According to r²SCAN+rVV10, Cd3ZnSe4 [P-43m] (at 300 K) has a frequency at 50% cumulative lattice thermal conductivity of 27 cm^-1 and a frequency at 90% cumulative lattice thermal conductivity of 64 cm^-1.
At the r2SCAN meta-GGA level, Rb2Au3 [Immm] shows a bulk resistivity at room temperature of 18 micro-ohm cm.
At the r2SCAN meta-GGA level, Sr2NbWN5 [Cmc21] (at 300 K) shows a cubic anharmonicity of the forces at classical thermal amplitudes as a percentage of the harmonic term of 15, a percentage of the inverse lifetime of heat-carrying phonons due to four-phonon collisions of 5 and an off-diagonal contribution to lattice thermal conductivity in percent of 6.
According to r²SCAN+rVV10, KLaS2 [R-3m] has a constant-volume specific heat capacity at 298 K of 0.390 J/(g K).